First-principles data

When ordered ScSe0.8S0.2 (Immm) is calculated with r²SCAN, the 3d-projected electron count per Sc site in the occupied bands is 2.0, the occupied Sc 3d band centre relative to E_F is -3.33 eV, the 4p-projected electron count per Se site in the occupied bands is 4.8, the occupied Se 4p band centre relative to E_F is -5.31 eV, the 3p-projected electron count per S site in the occupied bands is 4.8 and the occupied S 3p band centre relative to E_F is -5.73 eV.
When ErPSe4 (P-1) is calculated with r2SCAN+rVV10, the 5d-projected electron count per Er site in the occupied bands is 1.8, the 3p-projected electron count per P site in the occupied bands is 2.9, the 4p-projected electron count per Se site in the occupied bands is 4.4 and the occupied Se 4p band center relative to the valence band maximum is -2.28 eV.
We ran r2SCAN+rVV10 on ordered Mg0.8Zn0.2Se (R3m) and found that its 3d-projected electron count per Zn site in the occupied bands is 10, its occupied Zn 3d band center relative to the valence band maximum is -5.86 eV, its 4p-projected electron count per Se site in the occupied bands is 5.4 and its occupied Se 4p band center relative to the valence band maximum is -1.68 eV.
When Sc12Co6Sb (Im-3) is calculated with r²SCAN, the 5p-projected electron count per Sb site in the occupied bands is 4.1 and the occupied Sb 5p band centre relative to E_F is -3.45 eV.
When Rb3K2AgI6 (C2/m) is calculated with r2SCAN+rVV10, the 4p-projected electron count per Rb site in the occupied bands is 6.0, the occupied Rb 4p band center relative to the valence band maximum is -9.99 eV, the 3p-projected electron count per K site in the occupied bands is 6.0, the occupied K 3p band center relative to the valence band maximum is -12.69 eV, the 4d-projected electron count per Ag site in the occupied bands is 10 and the occupied Ag 4d band center relative to the valence band maximum is -2.00 eV.
We ran r2SCAN+rVV10 on Ba3SbAs (P21/c) and found that its 5p-projected electron count per Ba site in the occupied bands is 6.0, its occupied Ba 5p band center relative to the valence band maximum is -13.51 eV, its 5s-projected electron count per Sb site in the occupied bands is 1.8, its occupied Sb 5s band center relative to the valence band maximum is -7.94 eV, its 5p-projected electron count per Sb site in the occupied bands is 4.9 and its occupied Sb 5p band center relative to the valence band maximum is -1.15 eV.
When Rb8OBr3Cl3 (R-3m) is calculated with r2SCAN+rVV10, the 3p-projected electron count per Cl site in the occupied bands is 5.8 and the occupied Cl 3p band center relative to the valence band maximum is -3.44 eV.
When La2Mg6Si3 (P-62m) is calculated with r²SCAN, the 5d-projected electron count per La site in the occupied bands is 2.5, the occupied La 5d band centre relative to E_F is -2.09 eV, the 4f-projected electron count per La site in the occupied bands is 0.2, the occupied La 4f band centre relative to E_F is -1.47 eV, the 3p-projected electron count per Si site in the occupied bands is 3.9 and the occupied Si 3p band centre relative to E_F is -2.36 eV.
We ran r²SCAN on Ag2MgInF7 (Imma) and found that its 4d-projected electron count per Ag site in the occupied bands is 10, its occupied Ag 4d band center relative to the valence band maximum is -0.90 eV, its 5s-projected electron count per In site in the occupied bands is 0.4, its occupied In 5s band center relative to the valence band maximum is -6.67 eV, its 5p-projected electron count per In site in the occupied bands is 0.5 and its occupied In 5p band center relative to the valence band maximum is -5.05 eV.
We ran r²SCAN on Rb9Au3O2 (P-3m1) and found that its 4p-projected electron count per Rb site in the occupied bands is 5.9, its occupied Rb 4p band centre relative to E_F is -12.92 eV, its 5d-projected electron count per Au site in the occupied bands is 9.9, its occupied Au 5d band centre relative to E_F is -4.12 eV, its 2p-projected electron count per O site in the occupied bands is 5.3 and its occupied O 2p band centre relative to E_F is -1.85 eV.
We ran r²SCAN on Ba2HfO2S2 (I4/mmm) and found that its 3p-projected electron count per S site in the occupied bands is 5.2 and its occupied S 3p band center relative to the valence band maximum is -1.15 eV.
We ran r2SCAN+rVV10 on C13H8ClF2NO (P-1) and found that its 2p-projected electron count per C site in the occupied bands is 2.7, its occupied C 2p band center relative to the valence band maximum is -5.30 eV, its 1s-projected electron count per H site in the occupied bands is 0.7, its occupied H 1s band center relative to the valence band maximum is -6.46 eV, its 2p-projected electron count per O site in the occupied bands is 4.7 and its occupied O 2p band center relative to the valence band maximum is -3.52 eV.
When NbRuPtCu (Pmmm) is calculated with r²SCAN, the 3d-projected electron count per Cu site in the occupied bands is 9.7 and the occupied Cu 3d band centre relative to E_F is -3.31 eV.
When Pd3Pt2Bi2 (C2/m) is calculated with r²SCAN, the 6p-projected electron count per Bi site in the occupied bands is 3.0 and the occupied Bi 6p band centre relative to E_F is -4.02 eV.
When SmCuP2 (I4/mmm) is calculated with r²SCAN, the 5d-projected electron count per Sm site in the occupied bands is 2.2, the 3d-projected electron count per Cu site in the occupied bands is 9.7, the occupied Cu 3d band centre relative to E_F is -3.29 eV, the 3p-projected electron count per P site in the occupied bands is 3.7 and the occupied P 3p band centre relative to E_F is -3.30 eV.
When Na3PoS2 (Ibam) is calculated with r2SCAN+rVV10, the 6p-projected electron count per Po site in the occupied bands is 3.9, the occupied Po 6p band centre relative to E_F is -2.24 eV, the 3p-projected electron count per S site in the occupied bands is 5.1 and the occupied S 3p band centre relative to E_F is -1.50 eV.
We ran r²SCAN on Sc4PtGa3 (P4/mmm) and found that its 4p-projected electron count per Ga site in the occupied bands is 2.4 and its occupied Ga 4p band centre relative to E_F is -2.77 eV.
When InGaSe3 (C2/m) is calculated with r2SCAN+rVV10, the 4p-projected electron count per Se site in the occupied bands is 4.4 and the occupied Se 4p band center relative to the valence band maximum is -2.59 eV.
We ran r2SCAN+rVV10 on Mn2TeS6 (C2/m) and found that its 3d-projected electron count per Mn site in the occupied bands is 5.3, its occupied Mn 3d band center relative to the valence band maximum is -3.83 eV, its 5s-projected electron count per Te site in the occupied bands is 1.9, its occupied Te 5s band center relative to the valence band maximum is -11.76 eV, its 5p-projected electron count per Te site in the occupied bands is 3.0 and its 3p-projected electron count per S site in the occupied bands is 4.5.
We ran r2SCAN+U on Sr2LaTi2O7 (Cm) and found that its 5d-projected electron count per La site in the occupied bands is 1.2, its occupied La 5d band centre relative to E_F is -5.53 eV, its 4f-projected electron count per La site in the occupied bands is 0.2, its occupied La 4f band centre relative to E_F is -4.68 eV, its 3d-projected electron count per Ti site in the occupied bands is 2.1 and its occupied Ti 3d band centre relative to E_F is -5.33 eV.
When Zr2GeSiSe2 (P-4m2) is calculated with r²SCAN, the 4d-projected electron count per Zr site in the occupied bands is 3.0, the occupied Zr 4d band centre relative to E_F is -3.39 eV, the 4s-projected electron count per Ge site in the occupied bands is 1.3, the occupied Ge 4s band centre relative to E_F is -9.26 eV, the 4p-projected electron count per Ge site in the occupied bands is 2.8 and the occupied Ge 4p band centre relative to E_F is -3.87 eV.
When Ca2ZnAl7 (P-4m2) is calculated with r²SCAN, the 3d-projected electron count per Zn site in the occupied bands is 9.9, the occupied Zn 3d band centre relative to E_F is -7.80 eV, the 3p-projected electron count per Al site in the occupied bands is 2.6 and the occupied Al 3p band centre relative to E_F is -3.28 eV.
When RbTlSn2Br6 (C2/c) is calculated with r2SCAN+rVV10, the 4p-projected electron count per Rb site in the occupied bands is 6.0, the occupied Rb 4p band center relative to the valence band maximum is -9.89 eV, the 6s-projected electron count per Tl site in the occupied bands is 2.0, the occupied Tl 6s band center relative to the valence band maximum is -3.99 eV, the 6p-projected electron count per Tl site in the occupied bands is 0.8 and the 5s-projected electron count per Sn site in the occupied bands is 1.8.
We ran r²SCAN on La2NiSn3 (Pmm2) and found that its 5s-projected electron count per Sn site in the occupied bands is 1.3, its occupied Sn 5s band centre relative to E_F is -7.84 eV, its 5p-projected electron count per Sn site in the occupied bands is 2.8 and its occupied Sn 5p band centre relative to E_F is -2.68 eV.